Simulation summary

* HgCdZn(SH)S<sub>2</sub>Cl [P2<sub>1</sub>/m, #11]: HSE06+D3 net magnetization 0.0 Bohr magnetons per atom
* SnGeSbTe [R-3m]: r²SCAN+rVV10 net magnetization 0.0 Bohr magnetons per atom
* alpha-Ag<sub>3</sub>VO<sub>4</sub>: HSEsol net magnetization 0.0 Bohr magnetons per atom
* Mn<sub>2</sub>GeTe<sub>4</sub> olivine: r²SCAN+rVV10 net magnetization 0.0 Bohr magnetons per atom
* Na<sub>6</sub>Si<sub>2</sub>H<sub>5</sub>S<sub>4</sub>F [C2, #5]: HSE06 net magnetization 0.0 Bohr magnetons per atom
* Nb<sub>4</sub>SiS<sub>4</sub> [I4/mcm, #140]: r2SCAN net magnetization 0.0 Bohr magnetons per atom
* Zr6RuSb2 [P-62m]: r2SCAN net magnetization 0.0 Bohr magnetons per atom
* Hf<sub>3</sub>TiO<sub>2</sub>N<sub>4</sub> [Ibca, #73]: r2SCAN net magnetization 0.0 Bohr magnetons per atom